Simulation summary

We ran r²SCAN on HSE06 geometries on the complex formed by a Li interstitial and substitutional Pt in c-Si (q = -1, S = 1, approx. Cs point group) (remark: the ground state is unsure; sensitive to the k-mesh) and found that its total lithium spin population is 0.04 electrons, its total platinum spin population is 0.45 electrons and its total silicon spin population is 1.52 electrons.
When an In atom (bonded to 5 O; 3.43 Å from the defect) at an O vacancy holding two H (charge 0; as two H on metals; the missing O was bonded to 2 In and 2 Zn; nearest metals In at 2.1 Å, Zn at 2.3 Å, In at 2.4 Å, Zn at 2.6 Å and Zn at 3.7 Å) in amorphous phase of In-Ga-Zn-O with 5:1:3 cation stoichiometry is calculated with HSE06 on r²SCAN geometries (remark: such values missed their lab check, which had only other elements; a learned potential made the glass; the sign means little, as η is near 1), the C_Q(¹¹⁵In) is -188 MHz.
When single-layer HfS2 stacked on polar single-layer CuGaP2Se6 (√3×√3 on 1×1, 30° twist, polar layer lattice-matched by strain, its polarization P directed away from HfS2, contact at its Cu-free surface) is calculated with rev-vdW-DF2 (remark: not checked against measurements; sensitive to the choice of valence shells), the interlayer binding energy is 19.04 meV/Å² and the vertical separation between the closest atomic planes of neighboring layers is 3.080 angstrom.
When gaseous Mg(C2H12B2N)2(dme) (C2H12B2N has SMILES [BH3-][N+]([BH3-])(C)C) (from the crystal with space group C2/c, 4 formula units per primitive cell) is calculated with rev-vdW-DF2, the dipole moment is 5.36 D, the lowest harmonic vibrational wavenumber is 46 cm-1, the mean r(Mg–O) is 2.166 angstrom and the mean r(Mg–B) is 2.534 angstrom.
We ran optB86b-vdW on r²SCAN geometries on Cr diffusing by the vacancy mechanism in Ni2Si (Pnma) (at a Ni lattice site with a paired Ni vacancy, cell axes ordered b < a < c) (remark: not checked against measurements; activation energies built on it missed their lab check) and found that its activation energy for migration in the [010] direction is 1.43 eV, its upper limit of the migration energy within the (100) plane is 1.74 eV, its Em (3D), upper bound is 1.81 eV and its energy of the highest solute–vacancy exchange transition state above the lowest-energy solute–vacancy pair is 1.19 eV.
We ran r²SCAN+rVV10 on a neutral S atom on Si's site in clean Si(001)-(2×1) (surface supercell of 2.36 nm²) (remark: this method missed its lab check; its electronic state is in doubt; the reference's carrier lies at the surface, so it depends on that one's depth) and found that its segregation energy from the ninth to the third atomic layer (under a dimer row), negative if favourable is -1.23 eV and its segregation energy from layer 9 to layer 4 (between dimer rows), negative if favorable is -0.26 eV.
When Re randomly substituted for Al in AlRu (Pm-3m) (11.8 defects per 100 lattice sites, i.e. 24% of the Al sublattice) is calculated with GGA-PBEsol, the atomic RMSD from ideal lattice sites is 0.07 angstrom and the maximum principal strain relative to the perfect crystal at equal volume, in any cell, ±2 percentage points is 0.3 %.
When outward diffusion of O at the stepped Ru(10-15) surface (the most weakly bound atom of an adsorbed layer of 4.9 O atoms/nm² (5 per cell), with the others left on the surface, from its most stable site up to 2.15 Å deep to that on the surface) is calculated with BEEF-vdW on rescaled rev-vdW-DF2 geometries (remark: not checked against measurements), the Ea (overall, without ZPE) is 0.06 eV.
When a Hf atom (bonded to 4 Cl, and to 2 N of the surface) of intact adsorbed HfCl4 on amorphous Si2N2O with surface densities of 1.7 NH2, 3.4 OH and 3.4 NH per nm² (coverage 0.85 × 10¹⁴ cm⁻²) is calculated with HSE06 ΔSCF on r²SCAN+rVV10 geometries (remark: its lab check passed, but had no case like this; one small patch, and a learned potential made the glass; the surface is metastable, as it has a lower form; its calibration, in a metal, may not carry over; less sure for a transition metal in a compound), the Hf 4f7/2 binding energy (referenced to the vacuum level of the adsorbate-free surface, calibrated to one measured line) is 22.25 eV.
We ran HSE06 on r²SCAN geometries on an O atom (bonded to 2 Ga and 2 Zn at 1.86 to 2.37 Å) in gallium zinc oxide (amorphous, 1 Ga per 2 Zn) (defect-free quenched configuration #3) (remark: such values missed their lab check; a learned potential made the glass) and found that its ¹⁷O quadrupolar coupling constant C_Q is 3.87 MHz.
When the Sc_Cu defect 2.1 Å below the Cu(111) surface is calculated with rev-vdW-DF2, the z(Sc) − z(top atoms of clean surface) is -1.89 angstrom, the Sc displacement from the ideal lattice site is 0.17 angstrom, the Sc–Cu nearest-neighbour distance is 2.60 angstrom, the Bader charge on Sc is 1.39 e and the maximum host-atom displacement Δr_max is 0.24 angstrom.
When an O atom (neighbours Zn at 2.04 Å (which has 4 O), In at 2.07 Å (5 O), In at 2.16 Å (6 O), In at 2.52 Å (6 O); 2.38 Å from the defect) at an O vacancy (charge +2; the missing O was bonded to 4 In; nearest metals In at 2.4 Å, In at 2.4 Å, In at 2.5 Å, In at 2.6 Å and Zn at 3.7 Å) in indium zinc oxide (amorphous, 5 In per 1 Zn) (smeared by 1 eV, energy axis anchored to the peak position measured for ZnO) is calculated with LAK with a full core hole on r²SCAN geometries (remark: not checked against measurements; a learned potential made the glass), the σ_peak (O K-edge absorption, 1st of 4 peaks) is 0.90 Mb, the O K-edge XAS intensity at the top of peak 2 of 4 (as a cross section) is 0.76 Mb, the maximum cross-section of the 3rd of 4 peaks in the O K-edge absorption spectrum is 0.53 Mb and the absolute height of the 4th of 4 oxygen K-edge XAS peaks is 0.40 Mb.